## InAs (110) surface, otherwise clean, reaction C2H5* → H* + C2H4(g) (β-hydride elimination; the group's β H atom goes to a surface As atom that is three or more bonds from its site) at two bonded surface atoms (In-C2H5 and bare As), periodic surface cell, 1.57 nm²
r²SCAN+rVV10 results
net charge of the reacting In atom from Bader analysis of the transition state: 0.88 e
net charge of the reacting As atom from Bader analysis of the transition state: -0.51 e
net charge of the reacting H atom from Bader analysis of the transition state: -0.07 e

## InN (10-10) surface, otherwise clean, reaction NH3(g) + Cl* → NH2* + HCl(g) (exchange with a surface group; the molecule's H atom bonds to the surface group's Cl atom, and the rest of the molecule stays on the surface) at a surface In atom, with an H-terminated N neighbour, 1.61 nm² supercell
r²SCAN+rVV10 results
remark: the saddle covers only part of the step; the saddle may be that of another motion
net charge of the reacting In atom from Bader analysis of the transition state: 1.60 e
net charge of the reacting Cl atom from Bader analysis of the transition state: -0.64 e
net charge of the reacting N atom from Bader analysis of the transition state: -1.11 e
net charge of the reacting H atom from Bader analysis of the transition state: 0.35 e